Calculated properties

We ran DD-r²SCAN on Cu incorporated on the Si sublattice (Cu_Si) in 3C-SiC (lowest-energy configuration for each charge state) (remark: the spin is unsure; not checked against measurements) and found that its lowest diagonal component of the elastic dipole tensor in its principal axes, for charge state +1 and a Fermi level at the valence band edge (positive if it swells the crystal) is -0.9 eV, its elastic dipole P_mid (intermediate eigenvalue, positive for outward expansion of the crystal), charge +1, E_F = VBM is 6.6 eV and its largest principal value of the elastic dipole tensor in charge state +1 with the Fermi level at the VBM (positive for lattice expansion) is 6.6 eV. We ran PBEsol on Sn in an interstitial position (Sn_i) in HfO2 (space group Pca2_1, orthorhombic) (in the lowest-energy configuration along its migration path) (remark: depends on the cell's size; not checked against measurements) and found that its lowest diagonal component of the elastic dipole tensor in its principal axes, for charge state +4 and a Fermi level at the valence band edge (positive if it swells the crystal) is 26.2 eV, its elastic dipole P_mid (intermediate eigenvalue, positive for outward expansion of the crystal), charge +4, E_F = VBM is 34.1 eV and its largest principal value of the elastic dipole tensor in charge state +4 with the Fermi level at the VBM (positive for lattice expansion) is 54.3 eV. We ran DD-r²SCAN on Ta on Al's site in wurtzite AlN (space group P63mc) (in its lowest form at each charge) (remark: not checked against measurements) and found that its lowest diagonal component of the elastic dipole tensor in its principal axes, for charge state +1 and a Fermi level at the valence band edge (positive if it swells the crystal) is 6.6 eV, its elastic dipole P_mid (intermediate eigenvalue, positive for outward expansion of the crystal), charge +1, E_F = VBM is 9.6 eV and its largest principal value of the elastic dipole tensor in charge state +1 with the Fermi level at the VBM (positive for lattice expansion) is 9.9 eV. We ran DD-r²SCAN on Al on Si's site next to interstitial Co in diamond cubic Si (space group Fd-3m) (in its lowest form at each charge) and found that its P_min (q = 0), lowest principal value of the elastic dipole tensor P_ij (P > 0 for expansion) is 3.7 eV, its intermediate eigenvalue of the elastic dipole tensor in charge state 0 (positive for lattice expansion) is 3.7 eV and its largest principal value of the elastic dipole tensor in charge state 0 (positive for lattice expansion) is 6.1 eV. When interstitial H next to interstitial H in β-Si3N4 (space group P63/m) (in its lowest form at each charge) is calculated with r2SCAN (remark: not checked against measurements), the P_min (q = 0), lowest principal value of the elastic dipole tensor P_ij (P > 0 for expansion) is -0.8 eV, the intermediate eigenvalue of the elastic dipole tensor in charge state 0 (positive for lattice expansion) is 3.0 eV and the largest principal value of the elastic dipole tensor in charge state 0 (positive for lattice expansion) is 3.0 eV. When the F-F pair (F_O–F_O) in sapphire (Al2O3) (lowest-energy configuration for each charge state) is calculated with DD-r²SCAN (remark: not checked against measurements), the lowest diagonal component of the elastic dipole tensor in its principal axes, for charge state -2 and a Fermi level at the valence band edge (positive if it swells the crystal) is 6.9 eV, the elastic dipole P_mid (intermediate eigenvalue, positive for outward expansion of the crystal), charge -2, E_F = VBM is 26.1 eV and the largest principal value of the elastic dipole tensor in charge state -2 with the Fermi level at the VBM (positive for lattice expansion) is 43.0 eV. When Co in an interstitial position (Co_i) in InGaZnO4 (space group P2/m, monoclinic) (ordered-cation model, at the energy minimum of the migration pathway) is calculated with r2SCAN (remark: a rival form or path lies close; the supercell may bias an open shell's anisotropy; not checked against measurements), the lowest diagonal component of the elastic dipole tensor in its principal axes, for charge state +2 and a Fermi level at the valence band edge (positive if it swells the crystal) is 9.3 eV, the elastic dipole P_mid (intermediate eigenvalue, positive for outward expansion of the crystal), charge +2, E_F = VBM is 15.2 eV and the largest principal value of the elastic dipole tensor in charge state +2 with the Fermi level at the VBM (positive for lattice expansion) is 33.3 eV. When the C-Si pair (C_O–Si_Hf) in ordered Hf0.5Zr0.5O2 (space group Pc, monoclinic) (ordered phase of the alloy, minimum-energy defect configuration at each q) is calculated with HSE06 (remark: not checked against measurements), the lowest diagonal component of the elastic dipole tensor in its principal axes, for charge state +2 and a Fermi level at the valence band edge (positive if it swells the crystal) is -12.2 eV, the elastic dipole P_mid (intermediate eigenvalue, positive for outward expansion of the crystal), charge +2, E_F = VBM is -0.3 eV and the largest principal value of the elastic dipole tensor in charge state +2 with the Fermi level at the VBM (positive for lattice expansion) is 3.4 eV. When Os incorporated on the Ga sublattice (Os_Ga) in β-Ga2O3 (space group C2/m, monoclinic) (lowest-energy configuration for each charge state) is calculated with DD-r²SCAN (remark: the supercell may bias an open shell's anisotropy; not checked against measurements), the lowest diagonal component of the elastic dipole tensor in its principal axes, for charge state +2 and a Fermi level at the valence band edge (positive if it swells the crystal) is 3.0 eV, the elastic dipole P_mid (intermediate eigenvalue, positive for outward expansion of the crystal), charge +2, E_F = VBM is 5.7 eV and the largest principal value of the elastic dipole tensor in charge state +2 with the Fermi level at the VBM (positive for lattice expansion) is 7.2 eV. We ran DD-r²SCAN on F on N's site in wurtzite GaN (space group P63mc) (in its lowest form at each charge) (remark: not checked against measurements) and found that its P_min (q = 0), lowest principal value of the elastic dipole tensor P_ij (P > 0 for expansion) is -1.5 eV, its intermediate eigenvalue of the elastic dipole tensor in charge state 0 (positive for lattice expansion) is 9.1 eV and its largest principal value of the elastic dipole tensor in charge state 0 (positive for lattice expansion) is 13.5 eV. When the P-P pair (P_Ge–P_Ge) in α-Ge (lowest-energy configuration for each charge state) is calculated with HSE06, the P_min (q = 0), lowest principal value of the elastic dipole tensor P_ij (P > 0 for expansion) is -7.3 eV, the intermediate eigenvalue of the elastic dipole tensor in charge state 0 (positive for lattice expansion) is -7.3 eV and the largest principal value of the elastic dipole tensor in charge state 0 (positive for lattice expansion) is 12.2 eV.